When the (C_O + Ga_Si) complex in α-quartz silica is calculated with DFT-HSE06 (remark: C_O–Ga_Si can rearrange into a lower defect), the binding energy (positive if they attract) (C_O(+1) + Ga_Si(-1) → C_O–Ga_Si(0)) is 2.64 eV, the binding energy (positive if they attract) (C_O(0) + Ga_Si(-1) → C_O–Ga_Si(-1)) is 0.12 eV and the binding energy (positive if they attract) (C_O(-1) + Ga_Si(-1) → C_O–Ga_Si(-2)) is -0.72 eV. When the (V_Ca + V_Ca) complex in calcium fluoride (Fm-3m, #225) is calculated with DFT-HSE06 (remark: the host may rearrange around v_Ca–v_Ca(0); the host may rearrange around v_Ca(0)), the binding energy (positive if they attract) (between neutral defects) is 1.31 eV. We ran PBE0 on the (Ca_Ga + Zn_Ga) complex in beta-gallium(III) oxide and found that its binding energy (positive if they attract) (Ca_Ga(0) + Zn_Ga(0) → Ca_Ga–Zn_Ga(0)) is 0.38 eV, its binding energy (positive if they attract) (Ca_Ga(-1) + Zn_Ga(0) → Ca_Ga–Zn_Ga(-1)) is 0.17 eV and its binding energy (positive if they attract) (Ca_Ga(-1) + Zn_Ga(-1) → Ca_Ga–Zn_Ga(-2)) is -0.40 eV. We ran DFT-r2SCAN on the (Mn_Ga + Sn_Ga) complex in gallium nitride and found that its binding energy (positive if they attract) (Mn_Ga(+1) + Sn_Ga(+1) → Mn_Ga–Sn_Ga(+2)) is -0.37 eV, its binding energy (positive if they attract) (Mn_Ga(0) + Sn_Ga(+1) → Mn_Ga–Sn_Ga(+1)) is 0.08 eV and its binding energy (positive if they attract) (Mn_Ga(-1) + Sn_Ga(+1) → Mn_Ga–Sn_Ga(0)) is 0.47 eV. When the (La_Hf + La_Hf) complex in HZO (Pc, #7) (atomically ordered alloy) is calculated with PBE0 (remark: the host may rearrange around La_Hf–La_Hf(0); La_Hf–La_Hf can rearrange into a lower defect), the binding energy (positive if they attract) (La_Hf(0) + La_Hf(0) → La_Hf–La_Hf(0)) is 0.54 eV. We ran PBE0 on the (La_Zr + Sr_Zr) complex in m-zirconium dioxide (remark: the host may rearrange around La_Zr–Sr_Zr(-1); the host may rearrange around Sr_Zr(0)) and found that its binding energy (positive if they attract) (La_Zr(-1) + Sr_Zr(0) → La_Zr–Sr_Zr(-1)) is 0.72 eV. When the (F_O + Sc_Mg) complex in magnesium oxide is calculated with PBE0, the binding energy (positive if they attract) (F_O(+1) + Sc_Mg(+1) → F_O–Sc_Mg(+2)) is -0.72 eV and the binding energy (positive if they attract) (F_O(+1) + Sc_Mg(0) → F_O–Sc_Mg(+1)) is 0.02 eV. We ran PBE0 on the (Si_Ga + V_In) complex in IGZO (P2/m, #10) (atomically ordered alloy) (remark: Si_Ga–v_In(+1) can rearrange into a lower defect; the host may rearrange around Si_Ga–v_In(+1); Si_Ga–v_In can rearrange into a lower defect; the host may rearrange around v_In(0)) and found that its binding energy (positive if they attract) (Si_Ga(+1) + v_In(0) → Si_Ga–v_In(+1)) is 0.34 eV. We ran DFT-r2SCAN on the (B_Si + N_C) complex in beta-silicon carbide and found that its binding energy (positive if they attract) (B_Si(-1) + N_C(+1) → B_Si–N_C(0)) is 0.89 eV. When the (N_Si + S_Si) complex in silicon is calculated with DFT-r2SCAN, the binding energy (positive if they attract) (N_Si(0) + S_Si(+1) → N_Si–S_Si(+1)) is 2.54 eV and the binding energy (positive if they attract) (N_Si(0) + S_Si(0) → N_Si–S_Si(0)) is 2.42 eV. We ran DFT-r2SCAN on C on Al's site next to interstitial H in α-Al2O3 (R-3c) (remark: the host may rearrange around C_Al–H_i(-3); the host may rearrange around C_Al(-2)) and found that its binding energy (positive if they attract) (C_Al(-2) + H_i(-1) → C_Al–H_i(-3)) is 3.39 eV. When the (V_O + V_O) complex in m-hafnia is calculated with DFT-HSE06, the binding energy (positive if they attract) (v_O(-1) + v_O(-1) → v_O–v_O(-2)) is 0.50 eV and the binding energy (positive if they attract) (v_O(-2) + v_O(-1) → v_O–v_O(-3)) is 0.53 eV.